Within PBE0-D3(BJ), gaseous [Sc(OiPr)3]2 is found to have a shortest Sc-O distance, centre to ligand of 1.870 Å, a largest Sc-O separation between central Sc and a ligand O of 2.081 Å, a partial charge on the central Sc from IAO population analysis of 1.37 e, a QTAIM atomic charge q(Sc) at the central atom of 2.10 e and a through-space distance between the two central atoms of 3.175 Å.
Within PBE0-D3(BJ), gaseous [Sc(OtBu)3]2 is found to have a shortest Sc-O distance, centre to ligand of 1.878 Å, a largest Sc-O separation between central Sc and a ligand O of 2.069 Å, a partial charge on the central Sc from IAO population analysis of 1.36 e, a QTAIM atomic charge q(Sc) at the central atom of 2.10 e and a through-space distance between the two central atoms of 3.161 Å.